formula, symmetry, theory, unscreened Drude plasma frequency ħω_p [eV], lowest principal unscreened plasma frequency [eV], lowest plasmon frequency [eV], quasi-static Q_LSPR (−ε1/ε2) at 633 nm, solar absorptivity of the opaque material [%], daylight transmittance of a 10 nm film [%]
HfZrTiAg, P4mm, DFT (r2SCAN), 2.88, 2.28, 14.02, 0.39, 37, 21